DFT results

NaMgSbCl6 (P312) was studied in DFT-HSE06, where its V/N equals 26 Å3/atom.
Within TPSS, SnGe4S3Te2 (R3m, No. 160) is found to have a directionally averaged hole effective mass (harmonic mean) of 0.395 m₀.